## shorted metal-ferroelectric-metal structure of Pca2_1 Hf$_{0.5}$Zr$_{0.5}$O$_2$(001) with W(110) as top and bottom electrodes, 8 cation planes thick, ordered alloy, bcc W strained to fit the film, abrupt single-domain model, polarization counted from cubic fluorite, with Ti in place of the metal of the electrode's first plane at its top interface, polarized away from the top interface, at the interface that the polarization points toward
r²SCAN+rVV10 results
remark: not checked against measurements
areal density of Hf(film)–W(electrode) contacts: 15.1 per nm²
minimum distance between Hf in the film and W in the electrode: 2.83 Å
average contact length d$_{avg}$ from hafnium in the film to tungsten in the electrode: 3.29 Å